DFT results

* rearranged form of amorphous Si3N4 with NH2 and NH, recoil ejection of N from the surface, kick along the outward normal to the N atom, which has 3 N-Si bonds to the surface and lies 2.80 Å below the highest atom, 1.16 nm² cell at 0 K, one trajectory after a recoil of 11.79 eV: r²SCAN molecular dynamics (remark: a learned potential made the glass) local magnetic moment in the atomic spheres of the N at 4.35 fs 0.00 μB, local magnetic moment in the atomic spheres of the N at 9.57 fs 0.00 μB, local magnetic moment in the atomic spheres of the N at 17.35 fs 1.30 μB, local magnetic moment in the atomic spheres of the N at 27.85 fs 1.64 μB, local magnetic moment in the atomic spheres of the N at 41.35 fs 1.83 μB, local magnetic moment in the atomic spheres of the N at 57.85 fs 1.89 μB